First-principles data

Al7 Cu1 Ge1 P8 S8 Zn7 in Cm by r²SCANh → E_form -0.83 eV per atom
AgMo2O7 in P21 by r²SCAN+U → modulus of rigidity 23 GPa, elastic modulus (E) 58 GPa
As4 C16 Hf19 in P-3m1 by r²SCAN+rVV10 → modulus of rigidity 154 GPa, elastic modulus (E) 373 GPa
Cs3B11CH2 in I4mm by r²SCAN+rVV10 → E_form -0.15 eV per atom